With r2SCAN meta-GGA, we obtain for monoclinic Ba3RhCu (space group No. 11) a calculated band gap of 0.00 eV.

Calculations on monoclinic InMo2O7F (space group No. 13) with r²SCAN shifted to the HSE06 gap yield an E_onset (direct absorption, α = 1/μm) of 4.46 eV, a calculated absorption threshold measured from the band-gap energy of 0.60 eV, an E_onset (direct absorption, α = 10/μm) of 4.79 eV, an α at 589 nm (direct transitions only) of 0.00 per μm and an ideal solar conversion efficiency of a 0.5 micron thick PV cell without phonon-assisted absorption of 0.0 %.

Calculations on Pd9InGa2 (space group P4/mmm) with r2SCAN meta-GGA yield an ε″ (interband, 3 eV) of 12 and an ε″ (interband, 5 eV) of 5.5.

With r2SCAN meta-GGA, we obtain for monoclinic SrIn(PO4)2 (space group No. 12) an oxygen 2p occupation number per atom of 5.0 and an EF-referenced center of mass of the occupied O 2p partial DOS of -2.49 eV.

Calculations on tetragonal Nd2BiN (space group No. 129) with r²SCAN+rVV10 yield an ε″ (interband, 0.5 eV) of 11, an ε″ (interband, 0.75 eV) of 9.3, an ε″ (interband, 1 eV) of 9.7, an ε″ (interband, 1.25 eV) of 9.2, an ε″ (interband, 1.5 eV) of 8.6 and an ε″ (interband, 2 eV) of 9.0.

Calculations on tetragonal ZrZn11 (space group No. 141) with r2SCAN meta-GGA yield an ε″ (interband, 0.5 eV) of 83, an ε″ (interband, 0.75 eV) of 50, an ε″ (interband, 1 eV) of 34, an ε″ (interband, 1.25 eV) of 34, an ε″ (interband, 1.5 eV) of 34 and an ε″ (interband, 2 eV) of 40.

With r2SCAN meta-GGA, we obtain for trigonal GaSnSbO6 (space group No. 163) a tin 5p occupation number per atom of 0.9, a normalized first moment of the occupied Sn 5p projected density of states about the VBM of -4.05 eV, an antimony 5s occupation number per atom of 0.7, a normalized first moment of the occupied Sb 5s projected density of states about the VBM of -7.85 eV, an antimony 5p occupation number per atom of 1.1 and a normalized first moment of the occupied Sb 5p projected density of states about the VBM of -4.39 eV.

Calculations on monoclinic K2Sm2USe6 (space group No. 12) with r²SCAN+rVV10 yield an E_form of -1.89 eV atom⁻¹.

With r²SCAN+rVV10, we obtain for orthorhombic TlIn2GaSe4 (space group No. 23) an energy above hull (E_hull) of 49 meV per atom, an E_coh per atom of 3.30 eV atom⁻¹, a density of 6.39 g/cm3 and a SOC-corrected formation energy of -0.595 eV atom⁻¹.

Calculations on monoclinic Ca2YVO6 (space group No. 14) with r2SCAN meta-GGA yield a band gap pressure coefficient of 8.7 meV/GPa, a calculated band gap volume deformation potential of -1.37 eV, a calculated V(∂Eg^dir/∂V) of -1.30 eV and a K of 157 GPa.

With r2SCAN meta-GGA, we obtain for trigonal KNaHfF6 (space group No. 163) a volume per atom of 17.4 Å³/atom.

Calculations on vasilite (Pd16S7) with r2SCAN meta-GGA yield a reflectance (λ = 450 nm) of 38 %, a reflectance (λ = 550 nm) of 46 %, a reflectance (λ = 633 nm) of 45 % and a reflectance (λ = 650 nm) of 46 %.

With r2SCAN meta-GGA, we obtain for Sc2Mg7 (space group P-31m) a mean Sc Bader volume of 21.1 Å^3 and a mean Mg Bader volume of 23.9 Å^3.

Calculations on triclinic Y4Zr3O12 (space group No. 2) with r2SCAN meta-GGA yield a bulk/shear modulus ratio of 2.19, a longitudinal wave velocity of 7.10 km s⁻¹, a transverse sound velocity of 3.78 km s⁻¹, an average speed of sound of 4.23 km s⁻¹, a θ_Debye of 533 K and a lower limit of lattice thermal conductivity of 1.5 W/m-K.

With r2SCAN meta-GGA, we obtain for MgPd3As2 (space group C2/m) a ħω_p of 2.62 eV, a square root of the mean-square Fermi velocity of 3.76 ×10⁵ m/s, a ρλ of 29.0 ×10⁻¹⁶ Ω m², a min. plasma freq. of 2.06 eV, a maximum plasma energy ħω_p of 3.24 eV and a resistivity × MFP along the best axis of 20.6 ×10⁻¹⁶ Ω m².

With r²SCAN+rVV10, we obtain for monoclinic C5H7N5O2S (space group No. 14) an energy above hull (E_hull) of 360 meV per atom, an E_coh per atom of 4.46 eV atom⁻¹ and a density of 1.62 g/cm3.

With r²SCAN + SOC, we obtain for trigonal Ba2MgF6 (space group No. 164) a spin splitting of the valence band of 0.00 meV, a linear-in-k valence-band spin-splitting parameter of 0.00 eV Å, a spin splitting of the conduction band of 0.00 meV and a CB spin-splitting coefficient α of 0.00 eV Å.

Measurements on LiSrAlF6 (P-31c) find a Young's modulus of 109 GPa (trigonal, 300 K) and a density of 3.45 g/cm³ (trigonal, 300 K). With r2SCAN meta-GGA, we obtain for colquiriite-type LiSrAlF6 a shear modulus of 31.9 GPa, an elastic modulus (E) of 82.4 GPa, a Poisson's ratio (μ) of 0.29, a density of 3.43 g/cm3, a K of 65.8 GPa and an elastic anisotropy (universal index) of 1.8.

With r2SCAN meta-GGA, we obtain for hexagonal Ni2Si3 (space group No. 194) a real part of the dielectric function at 633 nm of 1.7 and an imaginary relative permittivity (2nk) at 633 nm of 12.

Calculations on orthorhombic Sc3MnGa5 (space group No. 38) with r2SCAN meta-GGA yield a scandium 3d occupation number per atom of 1.9, an EF-referenced center of mass of the occupied Sc 3d partial DOS of -1.91 eV, a manganese 3d occupation number per atom of 5.6, an EF-referenced center of mass of the occupied Mn 3d partial DOS of -3.01 eV, a gallium 4s occupation number per atom of 1.1 and an EF-referenced center of mass of the occupied Ga 4s partial DOS of -7.06 eV.

Calculations on monoclinic Ti3NS3 (space group No. 11) with r2SCAN meta-GGA yield an electronic density of states at the Fermi level N(EF) of 0.45 per eV per atom.

Calculations on triclinic Fe6Ti4O15 (space group No. 2) with r²SCAN+U yield an energy separation between the spin-up and spin-down valence band maxima of 1.08 eV and a width of the fully spin-polarized energy window above the CBM of 0.61 eV.

With r2SCAN meta-GGA, we obtain for HfIrPdGa (space group I-4m2) a reflectance (λ = 450 nm) of 54 %, a reflectance (λ = 550 nm) of 53 %, a reflectance (λ = 633 nm) of 54 % and a reflectance (λ = 650 nm) of 54 %.

With r²SCAN+U, we obtain for monoclinic SnV3O9 (space group No. 9) a total spin mag. moment incl. SO coupling of 1.00 μB per formula unit.

With r²SCAN+U, we obtain for triclinic MnP2O7 (space group No. 2) a largest sphere-integrated spin magnetic moment of 2.58 μB.

With r²SCAN+U, we obtain for Ca2CrVO6 (space group P21/c) a ⟨q_Bader⟩(Ca) of 1.61 e, a ⟨q_Bader⟩(Cr) of 1.91 e, a ⟨q_Bader⟩(V) of 2.38 e and a ⟨q_Bader⟩(O) of -1.25 e.

With r2SCAN meta-GGA, we obtain for tetragonal Ca2Zn3GaAl4 (space group No. 115) a ⟨q_Bader⟩(Ca) of 1.37 e, a ⟨q_Bader⟩(Zn) of -1.45 e, a ⟨q_Bader⟩(Ga) of -1.24 e and a ⟨q_Bader⟩(Al) of 0.71 e.

With r²SCAN+U, we obtain for monoclinic BaAgCuF6 (space group No. 5) a net magnetization of 0.22 μB per atom.

Calculations on tetragonal ZnNi2O4 (space group No. 141) with r²SCAN+U yield a zinc electric field gradient (Vzz) of -1.07 ×10²¹ V/m², an EFG asymmetry (Zn) of 0.00, a magnitude of CQ(Zn) of 3.15 MHz, a maximum zinc nuclear quadrupole resonance (NQR) frequency of 0.946 MHz, a nickel electric field gradient (Vzz) of -4.76 ×10²¹ V/m² and an EFG asymmetry (Ni) of 0.28.

Calculations on hexagonal Mo4GaAlC2 (space group No. 187) with r2SCAN meta-GGA yield a volume per atom of 13.2 Å³/atom.

With HSE06 hybrid DFT, we obtain for rhombohedral TlAcS2 (space group No. 166) a calculated direct band gap of 2.84 eV, a calculated energy gap including spin-orbit interaction of 2.70 eV and a calculated min. direct gap (incl. SOC) of 2.70 eV.

With r2SCAN meta-GGA, we obtain for tetragonal FeGa2S4 (space group No. 121) a largest sphere-integrated spin magnetic moment of 3.26 μB.